DFT results

With ωB97M-V//ωB97X-D3(BJ), we obtain for gaseous BH2(AsH3) (name: (arsine)dihydridoboron) a proportion of As 4p character in the extra electron's orbital at the rearranged anion geometry of 74 %, a proportion of B 2p character in the extra electron's orbital at the rearranged anion geometry of 12 %, a proportion of H 1s character in the extra electron's orbital at the rearranged anion geometry of 8 %, a proportion of As 4s character in the extra electron's orbital at the rearranged anion geometry of 4 % and a √⟨r²⟩ for the orbital holding the added electron in the rearranged anion of 1.8 Å.